Calculated properties

At the DFT (r2SCAN) level, TiAg2 in P4/nmm shows an isotropic shear modulus μ (Hill approximation) of 35.37 GPa, a VRH Young's modulus of 95.73 GPa, a c11 of 189.9 GPa, a c12 of 48.41 GPa, a c13 of 94.68 GPa and a c33 of 125.4 GPa. According to MACE-MPA-0 (machine-learned potential), InGaAlVAs4 in Pm has a K0 of 50 GPa. At the PBEsol+DMFT level, VIrO4 in Cmmm, #65 shows a largest long-lived d-shell local moment in the paramagnetic state of 1.692 μB, a maximum instantaneous local moment of a d shell of 2.176 μB and a ratio of the quasiparticle effective mass to the band mass of 1.432. According to DFT (PBEsol), MgPb2ZnSe4 in P-42m, #111 has a volume of 30.8 Å³ per atom.